Computed values

Rb2TeSOF4 (space group Cm) by SevenNet-0 (machine-learned potential) -> volume 21 Å³ per atom
Pt<sub>3</sub>O<sub>8</sub> (space group R-3) by r²SCAN+D3(BJ)-ATM -> volume 11 Å³ per atom